strontiofluorite (SrF2), (1 1 0)-oriented surface, film thickness 16.3 Å by DFT (LDA) => conduction band minimum below the vacuum level 1.15 eV
monoclinic ordered In0.8Al0.2Sb(0 1 0) surface (space group Cm), film thickness 4.6 Å by DFT-PBEsol => conduction band minimum below the vacuum level 3.76 eV
rhombohedral Bi2Te2Se (space group R-3m), two-dimensional (2D) nanosheet, 2 ML by PBE+D3(BJ) => conduction band minimum below the vacuum level 4.57 eV
trigonal ordered Hg0.5Zn0.5Te(11-20) surface (space group P3m1), film thickness 4.5 Å by DFT-PBE => conduction band minimum below the vacuum level 3.46 eV